First-principles data

KMnCl3 (Pm-3m), at 1 GPa by LDA => hole mass (harmonic mean over directions) 0.987 m_e, largest spin moment on one atom 4.148 μB; vs experimental value: KMnCl3 (orthorhombic, Pnma) at ambient pressure: ordered moment 3.78 μB (for Mn, 1.4 K)
BaTl2MoWO8 (R3m) by BLYP => hole mass (harmonic mean over directions) 1.311 m_e